Computed values

formula; space group; case; experiment; functional; remark; result
SrCaZr2O6; P4/mmm; -; -; HSE06@PBE; -; calculated minimum vertical band gap 5.609 eV
SnSi2O6; C2; at 3 gigapascals; -; DFT (PBE); -; calculated E_gap 3.30 eV
berndtite (stannic sulfide); P-3m1; under biaxial strain of -0.8% in the (0001) plane; unstrained SnS2 (CdI2 type (C6), P-3m1): smallest direct gap 2.88 eV (direct transition, optical absorption); GW (G0W0 from LDA); -; calculated minimum vertical band gap 2.655 eV
BaPb2Sb2; Cmc2_1; -; -; PBE+D3; doubtful: it relaxed to a cell whose proportions differ from the given one's by over 8%; average DOS within approximately ±0.2 eV of the Fermi level 0.128 states/eV per atom
NaHZr2O5; Cm; -; -; r2SCAN+D3(BJ); -; "density 4.152 g/cm³; average nearest-neighbour interatomic distance 1.812 Å; lattice constant a 17.79 Å; b lattice parameter 3.802 Å; lattice constant c 3.410 Å; conventional unit-cell parameter β 96.73 deg"
Al3AsSb2; P3m1; -; -; DFT (PBEsol); -; cell volume per atom 27.0 Å3/atom
barium monosulfide; P6_3/mmc; +0.8% axial strain in the [1-100] direction; -; PET-OMat-S (machine-learned potential); -; lowest zone-centre optic mode frequency (negative when imaginary) 43.53 cm-1
HfReS2Se2; P-6m2; -1.2% biaxial strain in the (0001) plane; -; PBE+D3(BJ); -; "lattice constant a 3.385 Å; lattice constant c 12.18 Å; density 8.065 g/cm³; average nearest-neighbour interatomic distance 2.522 Å; shortest Se nearest-neighbour distance 2.627 Å; longest Se–neighbour distance in the first coordination sphere 2.627 Å"
CsW2O6; Fd-3m; under biaxial strain of +2% in the (001) plane; -; DFT (PBEsol); doubtful: the average over energy may be far from the value at the Fermi level itself, and can even change the other way; average DOS within approximately ±0.4 eV of the Fermi level 0.506 states/eV per atom
ordered CdS0.5Se0.5; Cm; +1.5% shear, axes [100] and [010]; -; HSE06@PBE; -; calculated E_gap 1.59 eV
BaPb3Al2Ta2O12; I4mm; -; -; DFT (r2SCAN); doubtful; effective mass of electrons 0.45 m0
TaTiWMo; Pmmn; -1.5% axial strain in the [100] direction; -; EAM (force field); -; cell volume per atom 16.7 Å3/atom
TiSn3S5Se3; P3m1; -; -; DFT-LDA; doubtful: the gap is so narrow that the bands may be crossed or inverted; calculated minimum vertical band gap 0.205 eV
YScAl2O6; P-3m1; -; -; DFT (PBE); without LO-TO splitting; highest Γ-point phonon frequency 792 cm-1
CaHfCo5Ni5; Cmm2; -1.2% axial strain in the [010] direction; -; DFT-LDA; -; "longest Hf–neighbour distance in the first coordination sphere 3.050 Å; average lateral strain 0.390 %"
Cs2WBr3I3; R3m; -; -; DFT (PBE); -; calculated E_gap 0.00 eV